Simulation summary

PET-OMAD-S (machine-learned potential) predicts that Na2MgZnSb2 (P-4m2) has a highest zone-center phonon frequency of the computed cell of 245.4 cm-1.
r2SCAN+D3(BJ) gives AgF2H (P6_3/mmc, #194) (remark: without LO-TO splitting) a maximum zone-center phonon frequency (no LO-TO splitting) of 2059 cm-1.
DFT (PBEsol) gives Rh2In2Sn (P-3m1, #164) (biaxial ε∥ = +3%, (0001) plane) a lowest zone-centre optic mode frequency (negative when imaginary) of 90.08 cm-1.
HSEsol predicts that FrLaS2 (P63/mmc) (on the lattice of FrLuS2) has a calculated Eg of 2.82 eV.